Simulation summary

ordered Cd0.8Zn0.2Se0.4Te0.6 (#160)
functional: Stillinger-Weber (force field)
G_VRH: 24.20 GPa
polycrystalline Young's modulus (Hill): 62.40 GPa
elastic stiffness constant C11: 83.07 GPa
elastic stiffness constant C12: 33.05 GPa
elastic stiffness constant C13: 30.75 GPa
elastic stiffness constant C33: 88.66 GPa

CsPbCl2Br (#127)
functional: MACE-MPA-0 (machine-learned potential)
G_VRH: 8.95 GPa
polycrystalline Young's modulus (Hill): 22.91 GPa
elastic stiffness constant C11: 24.46 GPa
elastic stiffness constant C12: 11.76 GPa
elastic stiffness constant C13: 10.10 GPa
elastic stiffness constant C33: 49.20 GPa

RbLiCdSe2 (#119)
functional: PET-OMAD-S (machine-learned potential)
G_VRH: 13.06 GPa
polycrystalline Young's modulus (Hill): 33.15 GPa
elastic stiffness constant C11: 55.82 GPa
elastic stiffness constant C12: 9.62 GPa
elastic stiffness constant C13: 12.72 GPa
elastic stiffness constant C33: 36.42 GPa

Zn8S6TeSe (Pm)
functional: Stillinger-Weber (force field)
G_VRH: 31.83 GPa
polycrystalline Young's modulus (Hill): 85.41 GPa
maximum zone-centre phonon frequency ω_max of the modelled cell: 457.6 cm^-1
mixing energy relative to Zn4S3Te and Zn4S3Se in the R3m structure: 2.005 meV per atom
ν_VRH: 0.342
longitudinal sound speed in the polycrystalline material: 5.435 km s⁻¹

ordered Bi2Te0.5Se2.5 (#8)
functional: rVV10
G_VRH: 16.71 GPa
polycrystalline Young's modulus (Hill): 43.21 GPa
maximum zone-centre phonon frequency ω_max of the modelled cell: 164.0 cm^-1
mixing energy relative to Bi2Te3 and Bi2Se3 in the R3m structure: -0.168 meV per atom
ν_VRH: 0.293

Sc2In3GaN6 (C2/m)
functional: GGA-PBEsol
G_VRH: 112.6 GPa
polycrystalline Young's modulus (Hill): 282.6 GPa
ν_VRH: 0.256
longitudinal sound speed in the polycrystalline material: 6.997 km s⁻¹
polycrystalline shear wave velocity: 4.009 km s⁻¹

Ta2Nb4VN7 (#187)
functional: SevenNet-0 (machine-learned potential)
G_VRH: 132.5 GPa
polycrystalline Young's modulus (Hill): 350.1 GPa
elastic stiffness constant C11: 480.8 GPa
elastic stiffness constant C12: 240.2 GPa
elastic stiffness constant C13: 198.9 GPa
elastic stiffness constant C33: 729.5 GPa

Cs3Bi3S3Te2Se (#8)
functional: GGA-PBEsol
G_VRH: 17.83 GPa
polycrystalline Young's modulus (Hill): 45.45 GPa
maximum zone-centre phonon frequency ω_max of the modelled cell: 209.2 cm^-1
mixing energy relative to CsBiSTe and CsBiSSe in the R3m structure: 6.327 meV per atom
ν_VRH: 0.274
longitudinal sound speed in the polycrystalline material: 3.081 km s⁻¹

Hf2RhAl3 (R-3m)
functional: MACE-MPA-0 (machine-learned potential)
G_VRH: 79.38 GPa
polycrystalline Young's modulus (Hill): 199.8 GPa
elastic stiffness constant C11: 233.8 GPa
elastic stiffness constant C12: 84.85 GPa
elastic stiffness constant C13: 90.16 GPa
elastic stiffness constant C33: 241.7 GPa

Mo4Pd7Pt (#5)
functional: EAM (force field)
G_VRH: 24.87 GPa
polycrystalline Young's modulus (Hill): 70.57 GPa
maximum zone-centre phonon frequency ω_max of the modelled cell: 200.8 cm^-1
mixing energy relative to MoPt2 and MoPd2 in the Immm structure: 7.888 meV per atom
ν_VRH: 0.419
longitudinal sound speed in the polycrystalline material: 3.903 km s⁻¹

Ag5Cu3 (#160)
functional: PET-OMat-S (machine-learned potential)
G_VRH: 27.22 GPa
polycrystalline Young's modulus (Hill): 74.95 GPa
elastic stiffness constant C11: 148.8 GPa
elastic stiffness constant C12: 85.52 GPa
elastic stiffness constant C13: 72.15 GPa
elastic stiffness constant C33: 155.4 GPa

Sr2HfPbO6 (#14)
functional: SevenNet-0+D3(BJ) (machine-learned potential)
G_VRH: 65.09 GPa
polycrystalline Young's modulus (Hill): 167.8 GPa
ν_VRH: 0.289
longitudinal sound speed in the polycrystalline material: 5.355 km s⁻¹
polycrystalline shear wave velocity: 2.918 km s⁻¹
Debye characteristic temperature from elastic data: 399.5 K

AgCd2AlS4 (#121)
functional: PET-MAD-S 1.6 (machine-learned potential)
G_VRH: 18.50 GPa
polycrystalline Young's modulus (Hill): 50.51 GPa
elastic stiffness constant C11: 79.97 GPa
elastic stiffness constant C12: 54.94 GPa
elastic stiffness constant C13: 55.42 GPa
elastic stiffness constant C33: 71.75 GPa

ordered Hg0.6Zn0.4Te (#5)
functional: GGA-PBEsol
G_VRH: 17.35 GPa
polycrystalline Young's modulus (Hill): 46.11 GPa
ν_VRH: 0.329
longitudinal sound speed in the polycrystalline material: 3.074 km s⁻¹
polycrystalline shear wave velocity: 1.553 km s⁻¹
Debye characteristic temperature from elastic data: 163.9 K

ScTa6Nb2 (#71)
functional: PET-OMAD-S (machine-learned potential)
G_VRH: 19.15 GPa
polycrystalline Young's modulus (Hill): 54.98 GPa
maximum zone-centre phonon frequency ω_max of the modelled cell: 211.8 cm^-1
mixing energy relative to ScNb8 and ScTa8 in the I4/mmm structure: 5.440 meV per atom
ν_VRH: 0.435
longitudinal sound speed in the polycrystalline material: 3.525 km s⁻¹

BiPS (#62)
functional: MACE-MPA-0 (machine-learned potential)
remark: doubtful: it relaxed to a cell whose proportions differ from the given one's by over 8%
G_VRH: 14.61 GPa
polycrystalline Young's modulus (Hill): 37.64 GPa
maximum zone-centre phonon frequency ω_max of the modelled cell: 340.3 cm^-1
ν_VRH: 0.288
longitudinal sound speed in the polycrystalline material: 2.833 km s⁻¹
polycrystalline shear wave velocity: 1.546 km s⁻¹

Rh2Co3 (#166)
functional: SevenNet-l3i5 (machine-learned potential)
G_VRH: 91.14 GPa
polycrystalline Young's modulus (Hill): 240.1 GPa
elastic stiffness constant C11: 376.9 GPa
elastic stiffness constant C12: 166.5 GPa
elastic stiffness constant C13: 119.0 GPa
elastic stiffness constant C33: 404.6 GPa

BaAgGaGe2 (I-4m2)
functional: PET-MAD-S 1.6 (machine-learned potential)
G_VRH: 25.42 GPa
polycrystalline Young's modulus (Hill): 66.11 GPa
elastic stiffness constant C11: 82.98 GPa
elastic stiffness constant C12: 37.04 GPa
elastic stiffness constant C13: 45.12 GPa
elastic stiffness constant C33: 75.82 GPa

GaSi3C3N (Pm)
functional: r²SCAN
G_VRH: 176.6 GPa
polycrystalline Young's modulus (Hill): 418.3 GPa
ν_VRH: 0.184
calculated Vickers hardness (empirical relation): 26.66 GPa
longitudinal sound speed in the polycrystalline material: 10.64 km s⁻¹
polycrystalline shear wave velocity: 6.622 km s⁻¹

SrLa2 (#164)
functional: SevenNet-0 (machine-learned potential)
G_VRH: 4.95 GPa
polycrystalline Young's modulus (Hill): 13.78 GPa
elastic stiffness constant C11: 28.30 GPa
elastic stiffness constant C12: 17.44 GPa
elastic stiffness constant C13: 16.02 GPa
elastic stiffness constant C33: 36.45 GPa

Pt2Pd3Cu (#123)
functional: EAM (force field)
G_VRH: 59.87 GPa
polycrystalline Young's modulus (Hill): 163.3 GPa
elastic stiffness constant C11: 301.6 GPa
elastic stiffness constant C12: 138.9 GPa
elastic stiffness constant C13: 174.2 GPa
elastic stiffness constant C33: 228.5 GPa

BaMg6Ag3Au (#187)
functional: PET-OMAD-S (machine-learned potential)
G_VRH: 21.54 GPa
polycrystalline Young's modulus (Hill): 56.38 GPa
elastic stiffness constant C11: 74.68 GPa
elastic stiffness constant C12: 36.13 GPa
elastic stiffness constant C13: 37.11 GPa
elastic stiffness constant C33: 71.79 GPa

LaSc2Rh9 (C2/m)
functional: PET-OMAD-S (machine-learned potential)
remark: doubtful: the cell is unstable against strain in DFT
G_VRH: 47.67 GPa
polycrystalline Young's modulus (Hill): 131.7 GPa
ν_VRH: 0.381
longitudinal sound speed in the polycrystalline material: 5.043 km s⁻¹
polycrystalline shear wave velocity: 2.212 km s⁻¹
Debye characteristic temperature from elastic data: 292.6 K

Ta2O5 (C2/m)
functional: r²SCAN
remark: doubtful: it relaxed to a cell whose proportions differ from the given one's by over 8%
G_VRH: 26.07 GPa
polycrystalline Young's modulus (Hill): 69.42 GPa
ν_VRH: 0.331
longitudinal sound speed in the polycrystalline material: 4.152 km s⁻¹
polycrystalline shear wave velocity: 2.086 km s⁻¹
Debye characteristic temperature from elastic data: 268.3 K
lab value: Ta2O5 (phase not stated): shear modulus 58 GPa (effective C44 of textured sputtered film, surface acoustic waves), Young's modulus 119 GPa (film, e-beam deposited on Co-Cr substrate), Poisson's ratio 0.29 (film), longitudinal speed of sound 4.8 km/s (textured sputtered film, surface acoustic waves), transverse speed of sound 2.6 km/s (textured sputtered film, surface acoustic waves)